Simulation summary

Task: estimate the HISS result for Sn on Ga's site next to a vacancy of O in beta-Ga2O3 (C2/m) (on the Ga site with 6 O neighbours at a mean 2.00 Å and the O site with 4 Ga neighbours at a mean 2.01 Å, net spin 1 μB at charge +2 and 0 μB at charge +1, in a metastable form at charge +2 and +1) (remark: one charge is never the lowest (negative U); the pair isn't bound at some charges; such barriers missed their lab check, and real ones can be far lower).
Answer: classical capture barrier from the configuration-coordinate curves (electron capture at charge +2) 0.21 eV and Marcus capture barrier (electron capture at charge +2) 0.11 eV

Task: estimate the transition-state theory on PBEsol with r2SCAN+rVV10's prefactor result for a single Mg adatom at a close-packed step of Al(100) (remark: the same calculation in r2SCAN+rVV10 missed its lab check on barriers).
Answer: rate per path of hopping along the step's foot (25 °C) 2.5e+09 s⁻¹, rate per path of hopping along the step's foot (100 °C) 1.1e+10 s⁻¹, rate per path of hopping along the step's foot (250 °C) 6.3e+10 s⁻¹ and rate per path of hopping along the step's foot (400 °C) 1.6e+11 s⁻¹

Q: What does HISS give for a Ni substitutional on Zr in monoclinic zirconia (net spin moment: 2 μB for charge -2, 1 μB for charge -3) (remark: such values missed their lab check)?
A: The vertical photoionization energy (electron release from charge -3) is 1.85 eV.

Task: estimate the rev-vdW-DF2 result for the band of the C-C stretch of CH bonded to two C and Ru (mixed with the bend of CH bonded to two C and two Ru; the 2nd highest in wavenumber of 4 such; one mode per cell) at the reacting site after the step RuCp2 → C10H9Ru* + H* (RuCp2 dissociates at a C-H bond of a ring) on bare Ru(0001) (1.0 nm² cell) (remark: such values missed their lab check in r2SCAN+rVV10; the product may have lower forms).
Answer: harmonic wavenumber 1271 cm-1

Task: estimate the binary-encounter-Bethe (BEB) theory on G0W0 levels//ωB97X-D3(BJ) result for gaseous Si(nPr)(OMe)2 (name: dimethoxo(propyl)silicon) (remark: not checked against measurements).
Answer: electron energy at the peak of the ionization cross section 76 eV

Q: What does rev-vdW-DF2 give for a bilayer of α-In2Se3-type Al2Te3 (fourfold side down) in AbBcA AcCbA stacking (registry given bottom first, anions in caps) (remark: not checked against measurements; rough, as the gap is nearly or fully closed; sensitive to the choice of valence shells)?
A: The energy relative to AbBcA BaAcB stacking is 93.53 meV per unit cell and the interlayer spacing between the facing atomic planes is 4.191 Å.

Task: estimate the ωB97M-V/C-PCM//B3LYP-D4 result for aq. HO2⁻ oxidation of SiH2(SiH3)-SiH3 (Si-Si bond, Si cluster model) (extra explicit H2O: 2, etchant: 1 mol/L, reaction type: multistep oxidation) (remark: this method missed its lab check; the change with temperature is unreliable).
Answer: log10 of the Eyring rate per bond in s⁻¹ (80 °C, 1 mol/L of etchant) 4.6

Q: What does rev-vdW-DF2 give for a 4-atom Ti cluster on monolayer MoTe2 (unreacted with the surface) (remark: the same calculation in r2SCAN+rVV10 missed its lab check; rests on an intact structure that is metastable against reacting with the surface)?
A: The energy of the heaped or upright form less the flat-lying form is -0.32 eV.

Task: estimate the HSE06 on r2SCAN geometries result for a Ga atom (bonded to 5 O; to 4 O without the defect; 2.61 Å from the defect) at interstitial H (charge -1; as a hydroxyl; nearest metals Ga at 2.3 Å, Ga at 2.4 Å, Ga at 2.6 Å, Zn at 2.7 Å and Ga at 3.1 Å) in amorphous Ga-Zn oxide (Ga:Zn = 5:1) (remark: such values missed their lab check; a learned potential made the glass; metals trap two of the electrons).
Answer: quadrupole coupling C_Q of ⁷¹Ga -22.6 MHz

Task: estimate the rev-vdW-DF2 result for gaseous C10H24B2N4 (SMILES CN(C)B(C#CB(N(C)C)N(C)C)N(C)C) (from the crystal with space group P-1, Z = 4 per primitive cell).
Answer: dipole moment 0.00 D, mean B-C bond length 1.540 Å and mean B-N bond length 1.433 Å

Q: What does r²SCAN give for palladium monosilicide(001) surface (Pnma) (MnP-type structure, axes b < a < c, 18.4 Å slab, with a stepped cut in a cell of 6.56 × 6.56 Å at 116°, for the Si atom 0.31 Å below the outermost atom)?
A: The Bader charge is 0.34 e and the shortest Si-Si distance is 2.348 Å.

Q: What does rev-vdW-DF2 give for Sn_3/ML-MoSe2 (ML = monolayer) (unreacted adsorbed state) (remark: the same calculation in r2SCAN+rVV10 missed its lab check)?
A: The energy of the heaped or upright form less the flat-lying form is 0.17 eV.

Task: estimate the r2SCAN on HSE06 geometries result for Cl on O's site in cubic Y2O3 (Ia-3) (charge -1, spin 1, about C1 symmetry, nucleus: O with 4 Y at 2.23 to 2.28 Å, 6.76 Å from the atom with the most spin) (remark: in a test radical the isotropic part was over 25% off the all-electron value).
Answer: isotropic ¹⁷O hyperfine coupling a -9.25 MHz and axial ¹⁷O hyperfine coupling b (A∥ = a + 2b) -2.06 MHz

Q: What does r2SCAN+rVV10 give for the band of the Ga-O stretch of OH bonded to Ga (the lower in wavenumber of 2 such; one mode per cell) at the reacting site before the step O-H* + O-AlMe2* → (O)2AlMe* + CH4 (earlier: AlMe3 monomer binds at O-H and loses Me as CH4) on a-InGaZnO4 with 6.9 surface OH sites per nm² (1.2 nm² supercell) (remark: one small patch, and a learned potential made the glass)?
A: The mean length of the stretching bonds is 1.825 Å.

Task: estimate the r2SCAN+rVV10 result for a ferroelectric o-phase (Pca21) ZrO2 (001) layer between two grounded Mo (110) contacts (10-cation-plane slab, molybdenum in the bcc structure strained in plane to fit the ferroelectric, abrupt interfaces, no domain walls, polarization taken relative to the cubic CaF2-type phase) (remark: not checked against measurements).
Answer: out-of-plane electric field in the film (negative if it opposes the polarization) -0.1 MV/cm

Q: What does HSE06 give for extra N atom at an interstitial site near the SiO2/Si3N4 interface (d = 5.9 Å from interface 1 into a-Si3N4, bonding: 3 Si (q = +1), 3 Si (q = -1)) (remark: one site in one model; the defect moves or rebonds away from this site; this method missed its lab check)?
A: The effective correlation energy U (charge 0) is 0.76 eV.

Task: estimate the PBEsol on r2SCAN geometries result for Ir on Ta's site in Ta2N (P-31m) (remark: not checked against measurements).
Answer: solution energy (against bulk Ir and bulk Ta) 2.77 eV

Task: estimate the PBE0-D3(BJ)/SMD//B3LYP-D4 result for the aqueous cleavage of the Si-Si bond of Si(OH)3-SiH2PH2 (a cluster model of phosphorus-doped silicon) by OH⁻ (3 further explicit waters, etchant at 1 mol/L, associative path) (remark: this method missed its lab check).
Answer: Gibbs energy barrier at 25 °C (largest rise from the reactants or any minimum reached first) 59.8 kJ/mol and log10 of the Eyring rate per bond in s⁻¹ (25 °C, 1 mol/L of etchant) 2.3

Task: estimate the r²SCAN result for a single Sn atom inserted into an amorphous SiCN:H network with 21 at.% H (total charge 0, sample mean over the set of cells) (remark: the glass is a bond-switching model).
Answer: Bader charge of Sn (at the transition state of migration) 1.15 e, net spin moment (at the transition state of migration) 0.0 μB, distance from Sn to its nearest atom (at the transition state of migration) 1.89 Å and strain energy of the glass (at the transition state of migration) 2.91 eV

Task: estimate the RPBE on r2SCAN geometries result for Au migration by the vacancy mechanism in TaN (P-62m) (on Ta's site, paired with a vacancy of Ta) (remark: not checked against measurements; may not be converged with the cell's size).
Answer: solute-vacancy binding energy (positive if they attract) 0.14 eV

Task: estimate the HSE06 result for a complex of a N substitutional on O and an In monovacancy in cubic indium oxide (on In bonded to 6 O at 2.19 Å on average, magnetization 0 μB per cell at charge +2 and 1 μB per cell at charge +1) (remark: it has rearranged away from the named sites; one charge is never the lowest (negative U); from an extrapolated curve; such barriers missed their lab check, and real ones can be far lower).
Answer: classical capture barrier from the configuration-coordinate curves (electron capture at charge +2) 0.29 eV and Marcus capture barrier (electron capture at charge +2) 0.28 eV

Task: estimate the ωB97M-V//ωB97X-D3(BJ) result for gaseous RhH(O)(CO)3 (remark: a species has a lower, rearranged form).
Answer: energy of the triplet relative to the singlet 42.1 kJ/mol

Task: estimate the PBEsol ΔSCF on r2SCAN+rVV10 geometries result for an O atom (in ClHO2V; bonded to V) of the adsorbed product of the step O-VOCl2* + H2O → O-VOCl(OH)* + HCl (earlier: VOCl3 binds at O-H and loses Cl as HCl) on α-cristobalite SiO2(101) surface with 4.9 single silanol groups per nm² (θ = 0.61 nm⁻²) (remark: its lab check passed, but had no case like this; the product may have lower forms).
Answer: core-level O 1s binding energy (from the vacuum level of the adsorbate-free surface, calibrated to one measured line) 537.20 eV and core-level O 1s binding-energy shift (relative to the substrate's own line) -0.74 eV

Q: What does PBE0-D4//rev-vdW-DF2 give for the sublimation Ti2(dmap)2(OiPr)6(s) → Ti2(dmap)2(OiPr)6(g) (molecular crystal, space group P-1, 2 formula units per primitive cell, hypothetical packing copied from the Zr analogue, an ordered model of a disordered crystal) (remark: the same calculation in rev-vdW-DF2 missed its lab check on differences between like compounds; the molecule's bonding changes as it leaves the crystal)?
A: The static sublimation energy (no vibrations) is 106.5 kJ/mol, the sublimation enthalpy at 298 K (estimated as the static energy minus 2RT) is 101.5 kJ/mol and the D4 dispersion part of the static sublimation energy is 169.2 kJ/mol.